DFT results

At the r2SCAN+D3(BJ) level, InAlPAs (space group Pmm2) shows a computed bandgap of 1.5 eV.

At the DFT-PBEsol level, monoclinic Ba3SrMn2O6 (space group C2, no. 5) (using the Ba3SrCu2O6 cell parameters) shows a net magnetization of 0.6 μB per atom.